Computed values

V5Pt (space group C2/m) by DFT-r2SCAN => average distance from the V site to its first coordination shell 2.742 Å